ωB97M-V/SMD//B3LYP-D4 gives the wet-etch step in which aqueous OH⁻ breaks the Sn-O bond of the SnO₂ cluster model Sn(OH)₃-OSn(OH)₃ (microsolvated by 4 additional H2O, c(etchant) = 1 mol/L, bond hydrolysis) (remark: this method missed its lab check; includes the metal's uptake of water; the metal may hold too few waters; forms with a further bridge, which can be much lower, were left out) a product complex (PC) electronic energy relative to infinitely separated reactants of -216.6 kJ/mol.

ωB97M-V/SMD//B3LYP-D4 gives the aqueous cleavage of the Si-Sb bond of SiF3-SbH2 (a cluster model of antimony-doped silicon) by HF (plus 3 explicit H2O, etchant conc. 1 M, proceeding associatively) (remark: this method missed its lab check) a product complex (PC) electronic energy relative to infinitely separated reactants of -119.0 kJ/mol.

ωB97M-V/SMD//B3LYP-D4 predicts that the wet-etch step in which aqueous HF₂⁻ breaks the Si-Ge bond of the SiGe cluster model Si(GeH₃)(OH)₂-GeH₃ (+1 explicit H2O, [etchant] = 1 M, associative route) (remark: this method missed its lab check; with so few waters the separated reactants lie too high, so the etchant seems too reactive) has a product complex (PC) electronic energy relative to infinitely separated reactants of -143.0 kJ/mol.

ωB97M-V/SMD//B3LYP-D4 gives the aqueous cleavage of the Si-O bond of Si(OH)2F-OSi(OH)3 (a cluster model of SiO2) by HF (4 further explicit waters, etchant at 1 mol/L, associative path) (remark: this method missed its lab check) a product complex (PC) electronic energy relative to infinitely separated reactants of -70.1 kJ/mol.

ωB97M-V/SMD//B3LYP-D4 predicts that the Si-Si bond-breaking attack of OH⁻(aq) on the Si(SiH₃)₂(OH)-SiH₃ cluster model of silicon (no further explicit waters, etchant at 1 mol/L, associative path) (remark: this method missed its lab check; with so few waters the separated reactants lie too high, so the etchant seems too reactive) has a product complex (PC) electronic energy relative to infinitely separated reactants of -156.8 kJ/mol.

ωB97M-V/SMD//B3LYP-D4 gives the aqueous-phase scission of the Si-O linkage by H₂PO₄⁻ in the Si(CH₃)₂(OH)-OSi(OH)₃ cluster representing an organosilicate low-κ dielectric (plus 3 explicit H2O, etchant conc. 1 M, proceeding associatively) (remark: this method missed its lab check) a product complex (PC) electronic energy relative to infinitely separated reactants of -67.6 kJ/mol.